Computed values

TiCo2Sn2 in Pmmn, orthorhombic by r2SCAN => Ti 3d orbital occupancy per atom 2.9, occupied Ti 3d band center relative to the Fermi level -2.09 eV, Co 3d orbital occupancy per atom 8.0, occupied Co 3d band center relative to the Fermi level -1.93 eV, Sn 5s orbital occupancy per atom 1.4, occupied Sn 5s band center relative to the Fermi level -8.14 eV